Calculated properties

r2SCAN+U gives Ca2Co3O8 (P-1) a shear modulus G of 61 GPa and a tensile modulus of 160 GPa.
r2SCAN+rVV10 predicts that SrMgBiI (P-3m1) has a shear modulus G of 13 GPa and a tensile modulus of 31 GPa.
r2SCAN+rVV10 gives paraelectric SbSI a shear modulus G of 12 GPa and a tensile modulus of 31 GPa.
DFT-r2SCAN predicts that Ta2NbO3 (P4/mmm) has a shear modulus G of 172 GPa and a tensile modulus of 427 GPa.
DFT-r2SCAN gives Na3GaSiO5 (Pna21) a shear modulus G of 35 GPa and a tensile modulus of 90 GPa.
r2SCAN+rVV10 predicts that ZnNiBr4 (Cmcm) has a shear modulus G of 18 GPa and a tensile modulus of 47 GPa.
r2SCAN+rVV10 predicts that La4NiBi3S (R3m) has a shear modulus G of 35 GPa and a tensile modulus of 89 GPa.
DFT-r2SCAN gives Be3BN3 (P63/mmc) a shear modulus G of 59 GPa and a tensile modulus of 161 GPa.
DFT-r2SCAN predicts that Bi4Nb10WTcO36 (P-1) has a shear modulus G of 74 GPa and a tensile modulus of 179 GPa.
r2SCAN+rVV10 gives AlSbO4 (P-421m) a shear modulus G of 132 GPa and a tensile modulus of 332 GPa.
DFT-r2SCAN predicts that TaPd24Cu2Zn10Al11 (P-3m1) has a shear modulus G of 39 GPa and a tensile modulus of 109 GPa.
r2SCAN+rVV10 predicts that Na3HI2 (Pnma) has a shear modulus G of 10 GPa and a tensile modulus of 26 GPa.